Within r2SCAN, HgLiFrSe2 (space group I-4m2) is found to have a hole effective mass (harmonic mean over directions) of 0.437 m_e and a median optical transition energy E_med of 5.302 eV.
Within PET-OMat-S (machine-learned potential), SnAu2 (space group Fm-3m) is found to have an enthalpy of formation of -0.06 eV/atom.